With LDA, we obtain for orthorhombic Cu1 O6 Pb1 Pt2 [Cmmm, No. 65] a largest local magnetic moment (spin contribution) of 0.000 μ_B.

With CHGNet 0.3.0 (machine-learned potential), we obtain for rhombohedral Br12 Cr1 Cs4 Ge1 [R-3m, No. 166] (uniaxially strained by -3% along [0001]) a volume of 36.0 Å3/atom.

Calculations on orthorhombic Ca3 N1 P2 Y1 [Immm, No. 71] with HSEsol yield a calculated band gap of 1.27 eV.

Calculations on monoclinic NiWO<sub>4</sub> (pressurized to 2 GPa) with GGA-PBEsol (remark: doubtful: the gap is so narrow that the bands may be inverted) yield an electron band mass of 0.83 m0.

Calculations on tetragonal Co1 Fe3 Ni1 Pt1 [P4mm, No. 99] with r²SCAN yield a D(E) averaged from about 0.2 eV below to about 0.2 eV above E<sub>F</sub> of 0.861 states/eV per atom, a spin polarisation in the vicinity of the Fermi level of -72.41 % and a largest local magnetic moment (spin contribution) of 3.116 μ_B.

With PBEsol+D3, we obtain for monoclinic Cl4 K1 Sb1 [C2/m, No. 12] (remark: doubtful: it relaxed to a cell whose proportions differ from the given one's by over 8%) a lowest zone-center optical phonon frequency (negative if imaginary) of 32.83 cm-1.

With MACE-MPA-0 (machine-learned potential), we obtain for orthorhombic La2 Ni1 Pd1 Zn1 [Imm2, No. 44] a heat of formation of -0.55 eV per atom.

With WC, we obtain for monoclinic Bi1 La1 O3 [C2/m, No. 12] a directionally averaged hole effective mass (harmonic mean) of 3.147 m0.

Calculations on trigonal Cu1 In1 Ni1 Sn2 [P3m1, No. 156] with LAK yield a calculated band gap of 0.00 eV.

Calculations on orthorhombic Au2 Ru3 Sc6 [Immm, No. 71] with HSE yield a volume of 18.4 Å3/atom.

Calculations on Ag2CdSnSe2Te2 [Aem2] with PET-OMat-S (machine-learned potential) yield a VRH shear modulus G of 10.86 GPa, a VRH-averaged elastic modulus E of 29.70 GPa, a highest Γ-point phonon frequency of the simulation cell of 186.0 cm-1, a ΔE relative to the Fmm2 configuration of 52.36 meV atom⁻¹, a VRH Poisson's ratio of 0.367 and a longitudinal wave speed c<sub>L</sub> in a polycrystal of 3.051 km/s.

Calculations on MgPb4SSe4 [I4/m] (at 1.5 GPa) with HSE yield a volume of 26.5 Å3/atom.

Calculations on monoclinic C<sub>2</sub>H<sub>4</sub>N<sub>2</sub>S<sub>2</sub> [P2<sub>1</sub>/c, No. 14] (pressurized to 3 GPa) with HSE06+D3(BJ) (remark: without LO-TO splitting) yield a highest-frequency Γ mode without LO–TO splitting of 3227 cm-1.

With PET-OMat-S (machine-learned potential), we obtain for tetragonal Ga1 Ni5 Ti4 [P4/mmm, No. 123] (remark: without LO-TO splitting) a highest-frequency Γ mode without LO–TO splitting of 284 cm-1.

With WC, we obtain for UAl2 [Fd-3m] (+2.4% uniaxial strain along [001], other dimensions held) a D(E) averaged from about 0.2 eV below to about 0.2 eV above E<sub>F</sub> of 1.780 states/eV per atom, a spin polarisation in the vicinity of the Fermi level of 39.49 % and a largest local magnetic moment (spin contribution) of 2.018 μ_B.

Calculations on trigonal Al1 Ca1 Ir1 O6 [P-31c, No. 163] with r²SCAN yield a volume of 12.2 Å3/atom.

With r²SCAN, we obtain for orthorhombic Al3 Fe5 [Cmmm, No. 65] (uniaxially strained by -0.75% along [001]) (remark: doubtful: it relaxed to a cell whose proportions differ from the given one's by over 8%) a D(E) averaged from about 0.2 eV below to about 0.2 eV above E<sub>F</sub> of 0.710 states/eV per atom, a spin polarisation in the vicinity of the Fermi level of -45.48 %, a largest local magnetic moment (spin contribution) of 2.751 μ_B, a strain-induced change in total energy of 0.626 meV atom⁻¹ and a uniaxial stress σ (positive in tension) of -1.573 GPa.

With r²SCAN, we obtain for trigonal Cr1 N6 Nb3 Ti2 [P3m1, No. 156] (lattice fixed to that of Hf<sub>2</sub>Nb<sub>3</sub>CrN<sub>6</sub>) a D(E) averaged from about 0.4 eV below to about 0.4 eV above E<sub>F</sub> of 0.437 states/eV per atom, a spin polarisation in the vicinity of the Fermi level of 4.60 % and a largest local magnetic moment (spin contribution) of 2.620 μ_B.

With r²SCAN, we obtain for trigonal Cd1 Pb5 Se1 Te5 [P3m1, No. 156] (biaxially strained by -2.4% in the (0001) plane, cell otherwise fixed) (remark: doubtful: two programs disagree under PBEsol) a strain-induced change in total energy of 12.66 meV atom⁻¹.

With MN12-SX, we obtain for monoclinic O8 Pb2 Zr3 [C2/m, No. 12] ((010) plane strained biaxially by +0.5%) (remark: doubtful: the k-points may have missed a band edge, or a crossing of bands) a calculated band gap of 4.45 eV.

With r²SCAN, we obtain for orthorhombic Al2 Bi1 In1 P2 [Imm2, No. 44] (lattice fixed to that of InAl<sub>2</sub>P<sub>2</sub>Sb) a calculated smallest direct gap of 0.462 eV.

With r2SCAN+D3(BJ)-ATM, we obtain for C2H6Te6 [P21/c] a calculated band gap of 0.00 eV.

Calculations on Al4NPAs2 [P-4m2] with r²SCAN yield a calculated smallest direct gap of 1.114 eV.

Calculations on monoclinic Al3 As6 B1 Ga2 [Cm, No. 8] (biaxially strained by +2.4% in the (010) plane, cell otherwise fixed) with r²SCAN yield an average distance from each atom to its closest neighbor of 2.367 Å, a shortest As–neighbor distance in the first coordination shell of 2.162 Å and a first-shell As bond distance (max.) of 2.605 Å.